Computed values

Within r2SCAN ΔSCF on r2SCAN+rVV10 geometries, a surface O atom (bonded to 2 Hf, and to Cl of the adsorbate; level with the adsorbate-free surface's top heavy atom) beside reacted ClF3 (split into ClF2 (on Hf and O) and F (on Hf)) on hydroxylated monoclinic HfO2(001) surface (7.6 bridging OH/nm²) (surface concentration Γ = 0.95 nm⁻²) (remark: its lab check passed, but had no case like this; other products may be lower; less sure, as electrons probably drifted into a level that the hole pulls down) is found to have an EB(O 1s) (adsorbate-free surface E_vac = 0, calibrated to one experimental line) of 538.83 eV, an O 1s core-level shift with respect to the substrate line of 3.53 eV and a final-state component of the O 1s CLS (referenced to the substrate line) of 0.66 eV.

Within PBEsol ΔSCF on r2SCAN+rVV10 geometries, a surface O atom (bonded to 2 Si, and to Al of the adsorbate; 0.1 Å above the adsorbate-free surface's top heavy atom) beside intact adsorbed AlCl3 on α-cristobalite SiO2(101) with 4.9 Si-H per nm² (coverage 0.61 per nm²) (remark: its lab check passed, but had no case like this) is found to have an EB(O 1s) (adsorbate-free surface E_vac = 0, calibrated to one experimental line) of 538.93 eV and an O 1s core-level shift with respect to the substrate line of 1.22 eV.